DFT results

Compound; Symmetry; System; Theory; Optical absorption edge taken at α = 1 μm⁻¹ [eV]
YMoO₃ (yttrium molybdenum oxide); Pnma; gap: HSE06, wavelength: 589, thickness: 500; r²SCAN+U with independent particles and HSE06's gap, where absorption reaches 1 per μm; 3.16